First-principles data

[DFT-PBE] RbKBrI in P4/mmm, +1.2% biaxial strain parallel to (001): computed minimum vertical band gap = 3.924 eV
[DFT-PBE] WMo3N4 in P-3m1, [0001] axis strained uniaxially by -0.75%: density of states N(E) averaged over approximately EF ± 0.2 eV = 0.371 states/eV per atom
[DFT-PBEsol] InGa2N3 in Imm2 (remark: without LO-TO splitting): highest-frequency Γ mode without LO–TO splitting = 650 cm⁻¹
[PET-MAD-S 1.6 (machine-learned potential)] OsRuAl4 in C2/m, shear strain of +2.4% between the [010] and [100] directions (remark: without LO-TO splitting): highest-frequency Γ mode without LO–TO splitting = 459 cm⁻¹